Formula	Case	Method	Remark	Thermochemical onset at 0 K [eV]
gas-phase dissociative ionization e⁻ + La(iPrCp) → La + iPrCp⁺ (rearranged) + 2 e⁻	-	ωB97M-V//ωB97X-D3(BJ)	not checked against measurements; a ground state's spin is unsure; spin-contaminated; an atom's spin-orbit lowering may be too small	11.08
the gas-phase dissociative electron attachment e⁻ + NFCl → NF + Cl⁻	-	CCSD(T)//ωB97X-D3(BJ)	not checked against measurements	-1.58
the gas-phase dissociative ionization e⁻ + ZnMe2(NCMe) → ZnMe2 + MeCN⁺ + 2 e⁻	NCMe: acetonitrile	r2SCAN-D4//ωB97X-D3(BJ)	not checked against measurements	11.85
gas-phase dissociative electron attachment e⁻ + CH2tBu → CH3C(CH)(CH3)2 + H⁻	parent molecule: neopentyl radical	r2SCAN-D4//ωB97X-D3(BJ)	not checked against measurements; a ground state's spin is unsure	3.81
the gas-phase dissociative electron attachment e⁻ + AlMe2(acac) → AlMe2⁻ + acac	acac: acetylacetonato	ωB97M-V//ωB97X-D3(BJ)	not checked against measurements	5.06
gas-phase DEA reaction TeOF₃ + e⁻ → TeF₃ + O⁻	-	r2SCAN-D4//ωB97X-D3(BJ)	not checked against measurements	1.65
gas-phase dissociative ionization e⁻ + AlCl2(NMe2) → AlCl(NMe2) + Cl⁺ + 2 e⁻	-	PBE0-D3(BJ)//ωB97X-D3(BJ)	not checked against measurements	17.94
gas-phase dissociative electron attachment e⁻ + RhCp(PH3) → Rh(PH3) + Cp⁻	-	r2SCAN-D4//ωB97X-D3(BJ)	not checked against measurements; a ground state's spin is unsure	1.34
gas-phase dissociative ionization e⁻ + AlH2(tBu) → AlH2 + tBu⁺ + 2 e⁻	-	CCSD(T)//ωB97X-D3(BJ)	not checked against measurements	9.75
the gas-phase dissociative ionization e⁻ + SnHCl → SnCl⁺ + H + 2 e⁻	-	B2GP-PLYP-D3(BJ)//ωB97X-D3(BJ)	not checked against measurements	9.55
gas-phase dissociative electron attachment e⁻ + 1,3-C4F6 → CF2CFCCF2 + F⁻	parent molecule: hexafluoro-1,3-butadiene	r2SCAN-D4//ωB97X-D3(BJ)	not checked against measurements	1.08
gas-phase reaction e + SOI₂ → SI₂ + O⁺ + 2e	-	CCSD(T)//ωB97X-D3(BJ)	not checked against measurements	17.28